Calculated properties

At the HSE06 hybrid DFT level, Sr4Tc3O10 [I4/mmm] shows a calculated smallest direct band-gap energy E$_{g}$,dir of 3.04 eV.